Simulation summary

formula  symmetry  system  method  remark  result
In3GaAsSb3  R3m  +1.6% biaxial strain in the (10-10) plane, other dimensions held  BEEF-vdW  -  E_strain 4.574 meV per atom; avg. in-plane stress (+ = tension) 1.332 GPa
octafluoronaphthalene (C10F8)  -  uniaxially strained by +2.4% along [010], zero transverse strain  PET-OMat-S+D3(BJ) (machine-learned potential)  -  E_strain 0.217 meV per atom; stress along the uniaxial loading direction (positive for tension) 0.212 GPa
hexagonal Cd4Pd2GaAl  P-6m2  ε_biax = +1.2% in the (0001) plane  SevenNet-l3i5 (machine-learned potential)  -  E_strain 2.495 meV per atom; avg. in-plane stress (+ = tension) 1.738 GPa
orthorhombic dicobalt carbide (Co2C)  Pnnm  uniaxial strain ∥ [100]: -2.25%  PBEsol  -  E_strain 3.076 meV per atom; stress along the uniaxial loading direction (positive for tension) -4.904 GPa
B2 PdAl  -  uniaxially strained by +1% along [111], zero transverse strain  MACE-MPA-0 (machine-learned potential)  -  E_strain 1.072 meV per atom; stress along the uniaxial loading direction (positive for tension) 2.347 GPa
monoclinic TeBr  C2/m  [010], [100] shear strain component = +3.38%  PET-OMat-S+D3(BJ) (machine-learned potential)  -  E_strain 2.008 meV per atom; shear stress component 0.590 GPa
rhombohedral CdGa4Sb4Se  R3m  (0001)-plane biaxial strain: +1.6%, cell clamped out of plane  N12  -  E_strain 4.682 meV per atom; avg. in-plane stress (+ = tension) 1.783 GPa
tetragonal ZrRh6Al  P4/mmm  ε_biax = -2% in the (001) plane  SevenNet-0 (machine-learned potential)  -  E_strain 4.905 meV per atom; avg. in-plane stress (+ = tension) -2.799 GPa
Sn2Ge5Se7  R-3m  +3% biaxial strain in the (0001) plane  PBEsol  -  E_strain 11.97 meV per atom; avg. in-plane stress (+ = tension) 2.781 GPa
tetragonal TiFe3Al2  P4/mmm  ε_biax = -1.2% in the (001) plane  EAM (force field)  -  E_strain 0.351 meV per atom; avg. in-plane stress (+ = tension) -0.086 GPa
hexagonal LaLi3Al2  P6/mmm  uniaxial strain ∥ [11-20]: -0.5%  MACE-MPA-0 (machine-learned potential)  -  E_strain -0.038 meV per atom; stress along the uniaxial loading direction (positive for tension) 0.125 GPa
monoclinic tin monosulfide (SnS)  P2_1/m  ε_biax = +1.5% in the (010) plane  r²SCAN  -  E_strain 1.225 meV per atom; avg. in-plane stress (+ = tension) 0.546 GPa
SnPt2SSe5  P3m1  -3.6% biaxial strain in the (0001) plane, other dimensions held  r²SCAN+D3(BJ)  -  E_strain 40.10 meV per atom; avg. in-plane stress (+ = tension) -8.529 GPa
Mg3Nb6O11  P-3m1  -0.75% biaxial strain in the (10-10) plane  r²SCAN  -  E_strain 1.688 meV per atom; avg. in-plane stress (+ = tension) -2.795 GPa
triclinic Sr10N4SeS3  P1  ε_biax = -1% in the (010) plane  PET-OMAD-S (machine-learned potential)  -  E_strain 1.508 meV per atom; avg. in-plane stress (+ = tension) -1.022 GPa
tetragonal Cu2CdSnTe4  I-42m  uniaxially strained by +3% along [100], zero transverse strain  PBEsol  -  E_strain 5.205 meV per atom; stress along the uniaxial loading direction (positive for tension) 1.919 GPa
LiNbO3-type zinc metatitanate  -  [0001], [1-100] shear strain component = +2.25%  PBEsol  -  E_strain 1.073 meV per atom; shear stress component 1.496 GPa
δ-gallium selenide  -  uniaxial strain ∥ [1-100]: +1.2%  r²SCAN+D3(BJ)  -  E_strain 0.963 meV per atom; stress along the uniaxial loading direction (positive for tension) 1.093 GPa
Mn3P  I-4  -1.6% uniaxial strain along [001]  SevenNet-l3i5 (machine-learned potential)  -  E_strain 1.018 meV per atom; stress along the uniaxial loading direction (positive for tension) -1.784 GPa
AgC4N3  Ima2  +1.6% biaxial strain in the (010) plane, other dimensions held  r²SCAN+D3(BJ)  -  E_strain 2.120 meV per atom; avg. in-plane stress (+ = tension) 1.789 GPa
tetragonal MgScAlTe4  I-4  uniaxial strain ∥ [110]: -0.5%  r²SCAN  -  E_strain 0.108 meV per atom; stress along the uniaxial loading direction (positive for tension) -0.191 GPa
tetragonal WCr2PtC  P4/mmm  (001)-plane biaxial strain: +1%, cell clamped out of plane  HISS  doubtful  E_strain 2.722 meV per atom; avg. in-plane stress (+ = tension) 4.481 GPa
orthorhombic Cu2GaAlSe4  Aem2  ε_biax = +2.4% in the (001) plane  PBEsol  -  E_strain 5.670 meV per atom; avg. in-plane stress (+ = tension) 1.737 GPa
trigonal InGa2Al3As6  P3m1  uniaxially strained by +1.6% along [11-20], zero transverse strain  GFN1-xTB (tight binding)  -  E_strain 0.168 meV per atom; stress along the uniaxial loading direction (positive for tension) 1.504 GPa